Compound & Space group & Case & Theory & Remark & Result \\
\hline
tetragonal RuCuAl4 & No. 124 & - & DFT-HSE06 & doubtful; without LO-TO splitting & top zone-centre optical mode 413 cm-1 \\
trigonal BeZnTe2 & No. 156 & - & PBEsol on HSE06 bands with spin–orbit coupling & - & μn (directional avg., T = 300 K) 102.8 cm2/V·s; ab-plane electron mobility μe at room temperature 106.2 cm2/V·s; c-axis component of the electron mobility tensor at room temperature 96.00 cm2/V·s; hole mobility μh at room temperature (averaged over directions) 294.2 cm2/V·s; mobility of holes parallel to the basal plane at room temperature 369.0 cm2/V·s; out-of-plane (c-axis) hole mobility at room temperature 144.7 cm2/V·s \\
Ga2SeS & P3m1 & - & rVV10 & - & average volume per atom 24.0 Å³/atom \\
tetragonal ZrMg2Ga & No. 139 & on the lattice of ZrIn2Ga & DFT-PBEsol & - & average DOS within approximately ±0.2 eV of the Fermi level 1.045 states/eV per atom; ⟨vF⟩ 3.173 10⁵ m/s \\
orthorhombic HfZr3CN2 & No. 44 & - & DFT-PBEsol & - & formation enthalpy -1.40 eV atom⁻¹ \\
LaScGa2 & P4/mmm & -0.5% uniaxial strain along [001] & HISS & - & calculated band gap 0.00 eV \\
hexagonal MoNiGe & No. 187 & - & LDA (VWN) & - & average DOS within approximately ±0.2 eV of the Fermi level 1.088 states/eV per atom; ⟨vF⟩ 2.430 10⁵ m/s \\
SrSnSe2 & R-3m & - & DFT-PBEsol & - & bulk modulus B0 50 GPa \\
SrZn2Ga3 & P6/mmm & - & r2SCAN+rVV10 & - & average DOS within approximately ±0.2 eV of the Fermi level 0.319 states/eV per atom \\
tetragonal MgHgSn2P4 & No. 82 & - & LAK & doubtful: it includes the strain energy of another functional's geometry & formation enthalpy -0.16 eV atom⁻¹ \\
rhombohedral Rb2ScInBr6 & No. 146 & on the lattice of K2ScInBr6 & DFT-r2SCAN & - & average nearest-neighbor distance 2.848 Å; average distance from the Rb site to its 6 nearest neighbors 3.526 Å \\
MnCo3Ga4 & P4/mmm & +3% uniaxial strain along [001] & DFT-PBEsol & - & frequency of the lowest Γ-point optical mode (negative values denote imaginary frequencies) 88.70 cm-1 \\
orthorhombic aluminium tetraoxycarbide (Al4CO4) & No. 36 & +2.25% uniaxial strain along [001] & DFT-HSE06 & without LO-TO splitting & top zone-centre optical mode 913 cm-1 \\
triclinic In2GaAlSb3As & No. 1 & - & PET-OMat-S+D3(BJ) (machine-learned potential) & - & formation enthalpy -0.09 eV atom⁻¹ \\
orthorhombic LaZnAl & No. 44 & - & r2SCAN+SOC & - & average volume per atom 23.0 Å³/atom \\
orthorhombic HfTi2Re & No. 71 & - & DFT-PBEsol & - & formation enthalpy -0.24 eV atom⁻¹ \\